Computed values

DFT-HSE06 gives a defect pair of Sn incorporated on the Hf sublattice and a missing O atom in monoclinic HfO2 (charge +1, spin 1/2, on the O site with 3 Hf at a mean 2.08 Å, about C1 symmetry, nucleus: O with 2 Hf at 2.04 to 2.12 Å and 1 Sn at 2.07 Å, 2.07 Å from the atom with the most spin) (remark: this charge is never the stable one) a ¹⁷O A-tensor eigenvalue of smallest magnitude of -53.1 MHz, a ¹⁷O HFC principal value Aii (second largest in magnitude) of -53.2 MHz, an oxygen-17 hyperfine interaction tensor eigenvalue farthest from zero of -94.1 MHz and a core spin-polarisation contribution to A_iso(¹⁷O) of 10.5 MHz.